Formula	Symmetry	Case	Functional	Remark	Result
In2Ga2S2TeSe	P31m	neutral missing gallium atom (site 4 of 4), 24-atom supercell, referenced to the pure elements	PBE+D3(BJ)	doubtful	formation enthalpy 2.58 eV
Pt3PdSi4	Pm	neutral missing palladium atom, supercell of 32 atoms	WC	-	N(E) within ~0.4 eV of EF 0.250 states/eV per atom
GaAl2BP4	Pmm2	-	PBEsol	-	calculated widest band gap in the vicinity of the Fermi level 0.706 eV; calculated HOMO-LUMO gap 0.706 eV
Zn5S3SeTe	Imm2	(010) surface, 7.9 Å film	PBEsol	-	E_surf 0.41 J/m²
orthorhombic PdGe	-	silicon-for-germanium substitution, with 25% silicon	PBEsol	-	N(E) within ~0.4 eV of EF 0.284 states/eV per atom
Al2BN3	Cmc21	(100) facet, t_film = 13.4 Å	PBEsol+D3(BJ)	doubtful: it includes the strain energy of another functional's geometry	E_surf 3.28 J/m²
TiNbAl6	Cmmm	-	r²SCAN	-	N(E) within ~0.4 eV of EF 0.309 states/eV per atom
Pb6S3Se2Te	C2/m	-	LDA	doubtful: it includes the strain energy of another functional's geometry	formation energy -0.54 eV/atom
ordered Ta0.75Nb0.25C	Cmmm	molybdenum-for-tantalum substitution (site 2 of 2), 1-in-12 replacement	PBEsol	-	ΔE_sub 1.54 eV
CoPtNi	-	(001)-oriented film, ~13 Å thick ({0001} of the parent hexagonal lattice)	PW91	-	workfunction 5.04 eV
CaHfIrZn	F-43m	-	PET-MAD-S 1.6 (machine-learned potential)	-	polycrystalline longitudinal elastic wave velocity vl 3.651 km s⁻¹; S-wave velocity of the polycrystalline material 1.577 km s⁻¹; θD from elastic constants 199.5 K
LaBi2FeO6	R3	neutral missing oxygen atom (4-fold site), supercell of 30 atoms	PBEsol	-	average outward breathing displacement of the defect's nearest neighbours -0.036 angstrom; max. displacement of host atoms 0.763 angstrom
B12AsP	R3m	-	LDA	-	maximum zone-centre vibrational frequency of the computational cell 1049 cm^-1
CuAlPBr	R3m	-	LDA	-	N(E) within ~0.2 eV of EF 0.427 states/eV per atom; mean carrier speed at the Fermi energy 5.088 10⁵ m/s
CaFeP2O7	P-1	germanium-for-phosphorus substitution (site 1 of 2), 1-in-8 replacement	r²SCAN	-	total spin moment ms of the cell 17 μ_B; maximum site-projected spin moment 3.614 μ_B
CdAl2SO3	R-3m	silver-for-cadmium substitution, 1-in-4 replacement	r²SCAN	-	total spin moment ms of the cell 0.966 μ_B; maximum site-projected spin moment 0.238 μ_B